DFT results

LaEuMn<sub>2</sub>O<sub>6</sub> [P4/mmm] by PET-OMat-S (machine-learned potential) -> volume per atom 12 Å³/atom
Cu<sub>6</sub>GeWSe<sub>8</sub> [F-43m] by PET-OMAD-S (machine-learned potential) -> volume per atom 21 Å³/atom